| Formula | Space group | Theory | Remark | ω_max(Γ) [1/cm] |
|---|---|---|---|---|
| orthorhombic Mg2(PO4)(OH) | Pnma | DFT-r2SCAN | without LO-TO splitting | 3727 |